crystal & symmetry & case & theory & remark & result \\
\hline
ScZrBi & P4/nmm & - & DFT-PBEsol & - & lowest ω$_{opt}$(Γ) (< 0 if imaginary) 63.64 cm^-1 \\
CuBSSe & Cc & Br substituting for S, 1 in 10 & DFT-r2SCAN & - & net magnetic moment of the simulation cell (spin only) 1 μ_B; highest spin moment of any atom 0.229 μ_B \\
CrIr2Rh & I-4m2 & neutral Ir vacancy (site 1 of 2), 32-atom cell, from the pure elements & DFT-HSE06 & doubtful: it includes the strain energy of another functional's geometry & formation energy E$_f$ 2.1 eV \\
copper indium aluminum selenide (CuIn$_4$AlSe$_8$) & P-42m & S$_\text{Se}$ (next to 1 Al and 2 In), dopant: S, 6.25% & DFT-HSE06 & - & calculated largest eigenvalue gap in the neighborhood of the Fermi level 1.296 eV; calculated energy separation between the highest filled and lowest empty states 1.296 eV \\